Computed values

Crystal	Space group	Case	Functional	Remark	Result
Sc3NbPd12	P4/mmm, No. 123	neutral antisite scandium on the palladium sublattice (site 1 of 5), 32-atom supercell, referenced to the pure elements	DFT-PBEsol	-	ΔEf 0.9 eV
Pd4Cu3In2	C2/m, No. 12	-	HISS	-	calculated bandgap energy 0.0 eV
Fe7GaN2	Fm-3m, No. 225	sulfur at the nitrogen position, sublattice concentration 1/8	DFT-PBEsol	-	substitutional energy 1.8 eV
SrAgIn2Sn	I4mm	(100) surface, 6.9 Å film	DFT-r2SCAN	-	surface energy per unit area 0.6 J/m^2
MgRuIrSn	F-43m	-	DFT-r2SCAN	-	formation enthalpy -0.3 eV per atom
HfZrN	P2/m	-	OFR2	-	density of states N(E) averaged over approximately EF ± 0.4 eV 0.676 states/eV per atom; mixing energy relative to Hf2N and Zr2N in the P-3m1 structure -0.921 meV per atom
BaAuGe	P63/mmc	Zn substituting for Au, 1 in 8	r2SCAN+SOC	-	density of states N(E) averaged over approximately EF ± 0.4 eV 0.670 states/eV per atom
CaCoS2O8	C2/m, No. 12	neutral hydrogen interstitial, 36-atom simulation cell	DFT-HSE06	doubtful	calculated maximum gap around the Fermi energy 2.800 eV
Cu2C3S3	P-1, No. 2	-	DFT-HSE06	-	density of states N(E) averaged over approximately EF ± 0.4 eV 0.130 states/eV per atom
ordered CoZnSn0.5Si0.25Ge0.25	Imm2, No. 44	-	MACE-MPA-0 (machine-learned potential)	-	modulus of rigidity (Hill average) 52.23 GPa; E_VRH 136.1 GPa; ω_max(Γ) of the simulation cell 321.7 cm-1; mixing energy relative to Co2Zn2SnSi and Co2Zn2SnGe in the Amm2 structure 2.707 meV per atom; ν_VRH 0.303; polycrystalline longitudinal elastic wave velocity vl 5.015 km s⁻¹
Co2Pt3Cu	P4/mmm, No. 123	-	SevenNet-l3i5 (machine-learned potential)	-	elastic tensor component C44 98.38 GPa; ν_VRH 0.330; polycrystalline longitudinal elastic wave velocity vl 4.361 km s⁻¹; vt (polycrystal) 2.195 km s⁻¹; Debye temperature from elastic constants 307.2 K
Cu3AsS4	P-43m, No. 215	ruthenium at the arsenic position, sublattice concentration 1/4	DFT-HSE06	-	density of states N(E) averaged over approximately EF ± 0.4 eV 0.229 states/eV per atom
YAl6	P4/nbm, No. 125	-	r2SCAN+D3(BJ)	-	density of states N(E) averaged over approximately EF ± 0.4 eV 0.265 states/eV per atom
uranium monosilicide	Pnma, No. 62	-	DFT-PBEsol	-	mean atomic volume 18 A^3/atom
MgRhNiIn	F-43m	(110) surface, 6.6 Å film	PET-OMat-S (machine-learned potential)	-	surface energy per unit area 1.2 J/m^2
ordered Mg0.25Cd0.75O	Cmmm, No. 65	neutral hydrogen interstitial, 32-atom supercell, referenced to the pure elements	PET-OMat-S (machine-learned potential)	-	ΔEf 0.7 eV